Computed values

We ran HISS on In3AlAs4 (Amm2) and found that its calculated band gap is 1.32 eV. We ran r2SCAN meta-GGA on tetragonal Fe₂NNiZn (P4/mmm, #123) (remark: without LO-TO splitting) and found that its maximum zone-center phonon frequency (no LO-TO splitting) is 683 cm^-1.